Computed values

Calculations on Sb on Si's site next to interstitial C in diamond cubic Si (Fd-3m) (charge +1, atom: Sb with 4 Si at 2.57 to 2.69 Å, part of the defect) with HSE06 ΔSCF on r²SCAN geometries (remark: such values missed their lab check, which had only other elements; one k-point can split like atoms by about 0.3 eV) yield a core-level Sb 3d binding-energy shift (relative to Sb on Si's site at charge +1) of -0.05 eV.

Calculations on a Zn-on-Sn substitution adjacent to a Sb-on-Sn substitution in tetragonal rutile SnO2 (charge -1, atom: Sb with 6 O at 1.94 to 2.04 Å, part of the defect) with r²SCAN ΔSCF (remark: such values missed their lab check, which had only other elements) yield a core-level Sb 3d binding-energy shift (relative to Sb on Sn's site at charge +1) of -0.98 eV, an initial-state part of the Sb 3d shift (relative to Sb on Sn's site at charge +1) of -0.99 eV and a final-state (screening) part of the Sb 3d shift (relative to Sb on Sn's site at charge +1) of 0.01 eV.